Calculated properties

At the DFT (r2SCAN) level, Zr$_2$Co$_2$Au (#127) shows an average volume per atom of 16.0 Å³ per atom. According to DFT (r2SCAN), Ba$_2$Mg$_2$AlGa (#74) has an Al–neighbour distance averaged over the 4 closest atoms of 2.923 angstrom.